Simulation summary

r²SCAN-D4/SMD//B3LYP-D4 run on scission by aqueous HF2⁻ of the Ge–N bond in a GeF3-NHGe(OH)3 cluster modeling the oxidized surface of germanium nitride, 3 further explicit waters, etchant at 1 mol/L, associative path (remark: this method missed its lab check) finished: Δ‡G at 25 °C (greatest increase from the reactants or any preceding local minimum) = 53.7 kJ/mol, log10 of the per-bond transition state theory rate in s⁻¹ at 25 °C in 1 M etchant = 3.4
r²SCAN-D4/SMD//B3LYP-D4 run on aqueous-phase oxidation of the Si-Si bond of SiH(OSiH3)(SiH3)-SiH3 (Si native-oxide cluster model) by H2O2 + HF, 3 further explicit waters, etchant at 1 mol/L, its parts already together, multistep oxidation (remark: this method missed its lab check) finished: Δ‡G at 25 °C (greatest increase from the reactants or any preceding local minimum) = 67.9 kJ/mol, log10 of the reaction rate per bond in 1/s from the Eyring equation at 25 °C with the preassociated etchant complex at 1 M = 0.9
LC-ωPBE-D3(BJ)/SMD//B3LYP-D4 run on the aqueous cleavage of the Ge-O bond of Ge(OH)3-OGe(OH)3 (a cluster model of GeO2) by H3PO4, 1 further explicit water, etchant at 1 mol/L, associative path (remark: this method missed its lab check) finished: Δ‡G at 25 °C (greatest increase from the reactants or any preceding local minimum) = 40.9 kJ/mol, log10 of the per-bond transition state theory rate in s⁻¹ at 25 °C in 1 M etchant = 5.6
ωB97M-V/C-PCM//B3LYP-D4 run on aqueous cleavage of the Si-N bond of Si(SiH3)2(NH2)-NHSiH3 (a cluster model of silicon-rich nitride) by water (helped by H3PO4), 3 further explicit waters, etchant at 1 mol/L, associative path (remark: this method missed its lab check; probably overstates the barrier, as another protonated group would leave first; ωB97M-V's Si-N barriers are far below those from measured etch rates) finished: Δ‡G at 25 °C (greatest increase from the reactants or any preceding local minimum) = 36.1 kJ/mol, log10 of the per-bond transition state theory rate in s⁻¹ at 25 °C in 1 M etchant = 6.5
PBE0-D3(BJ)/SMD//B3LYP-D4 run on the aqueous cleavage of the Si-O bond of Si(OSiH3)(CH3)2-OSiH3 (a cluster model of a low-k organosilicate) by F⁻ with NH4⁺, 3 further explicit waters, etchant at 1 mol/L, its parts already together, associative path (remark: this method missed its lab check) finished: Δ‡G at 25 °C (greatest increase from the reactants or any preceding local minimum) = 80.8 kJ/mol, log10 of the reaction rate per bond in 1/s from the Eyring equation at 25 °C with the preassociated etchant complex at 1 M = -1.4
PBE0-D3(BJ)/SMD//B3LYP-D4 run on Si-H bond cleavage in SiH(SiH3)2-H (Si cluster model) by aqueous HF, 2 further explicit waters, etchant at 1 mol/L, an alternative to the lowest path found, direct path with no adduct (remark: this method missed its lab check) finished: Δ‡G at 25 °C (greatest increase from the reactants or any preceding local minimum) = 120.4 kJ/mol
r²SCAN-D4/SMD//B3LYP-D4 run on H3PO4-induced splitting of the Si–N bond in a water-solvated silicon nitride cluster (Si(NH2)2(OH)-NHSiH3), 2 further explicit waters, etchant at 1 mol/L, an alternative to the lowest path found, associative path (remark: this method missed its lab check; rough, as a constrained structure stands in for a saddle; ωB97M-V's Si-N barriers are far below those from measured etch rates) finished: Δ‡G at 25 °C (greatest increase from the reactants or any preceding local minimum) = 49.1 kJ/mol
PBE0-D3(BJ)/SMD//B3LYP-D4 run on aqueous HfF3-OHf(OH)3 + H2O2 reaction (Hf–O cleaved, etchant O–O bond preserved, HfO2 cluster model), 3 further explicit waters, etchant at 1 mol/L, an alternative to the lowest path found, a path on which the metal first binds the new group (remark: this method missed its lab check; the metal has fewer neighbors than in many solids, so may react far more easily than its film; the metal may hold too few waters; ωB97M-V's barriers on metals are below measured ones; forms with a further bridge, which can be much lower, were left out) finished: Δ‡G at 25 °C (greatest increase from the reactants or any preceding local minimum) = 55.9 kJ/mol
r²SCAN-D4/SMD//B3LYP-D4 run on the aqueous oxidation of the Si-Si bond of SiHF2-SiH3 (a cluster model of silicon) by H2SO5, 3 further explicit waters, etchant at 1 mol/L, its parts already together, multistep oxidation (remark: this method missed its lab check) finished: Δ‡G at 25 °C (greatest increase from the reactants or any preceding local minimum) = 39.0 kJ/mol, log10 of the reaction rate per bond in 1/s from the Eyring equation at 25 °C with the preassociated etchant complex at 1 M = 6.0
r²SCAN-D4/SMD//B3LYP-D4 run on hydrolytic Si–N scission by the acid H3O⁺(aq) in a Si(NH2)2(OH)-NHSiH3 cluster representing silicon nitride, 1 further explicit water, etchant at 1 mol/L, associative path (remark: this method missed its lab check; probably overstates the barrier, as another protonated group would leave first; with so few waters the barrier may be far off; ωB97M-V's Si-N barriers are far below those from measured etch rates) finished: Δ‡G at 25 °C (greatest increase from the reactants or any preceding local minimum) = 83.6 kJ/mol, log10 of the per-bond transition state theory rate in s⁻¹ at 25 °C in 1 M etchant = -1.8
ωB97M-V/C-PCM//B3LYP-D4 run on scission of the Si-N bond of Si(OH)3-NHSiH3 (a Si3N4 model cluster) by OH⁻ in aqueous solution, 6 further explicit waters, etchant at 1 mol/L, associative path (remark: this method missed its lab check; ωB97M-V's Si-N barriers are far below those from measured etch rates) finished: Δ‡G at 25 °C (greatest increase from the reactants or any preceding local minimum) = 63.5 kJ/mol, log10 of the per-bond transition state theory rate in s⁻¹ at 25 °C in 1 M etchant = 1.7
ωB97M-V/C-PCM//B3LYP-D4 run on Si-Ge bond breaking by OH⁻(aq) in SiGe modeled as a SiH2(GeH3)-GeH3 cluster, 2 further explicit waters, etchant at 1 mol/L, associative path (remark: this method missed its lab check; ωB97M-V's barriers for Ge and SiGe are far above those from measured etch rates) finished: Δ‡G at 25 °C (greatest increase from the reactants or any preceding local minimum) = 34.9 kJ/mol, log10 of the per-bond transition state theory rate in s⁻¹ at 25 °C in 1 M etchant = 6.7